Computed values

Calculations on InGa3Te4 [P3m1] with DFT-LDA (remark: without LO-TO splitting) yield a highest zone-center phonon frequency of 285 cm-1.
With MACE-MPA-0 (machine-learned potential), we obtain for Hf2WC3 [I4/mmm, no. 139] (remark: without LO-TO splitting) a highest zone-center phonon frequency of 678 cm-1.